Computed values

MACE-MPA-0 (machine-learned potential) predicts that Zr2InSi (P63/mmc, #194) has a shear modulus (Hill average) of 42.69 GPa, a Young's modulus (Hill average) of 111.5 GPa, an elastic constant C11 of 120.0 GPa, an elastic constant C12 of 70.42 GPa, an elastic constant C13 of 82.07 GPa and an elastic constant C33 of 175.7 GPa.

MACE-MPA-0 (machine-learned potential) gives a 2D sheet of ZrSSe a formation energy of -1.43 eV/atom.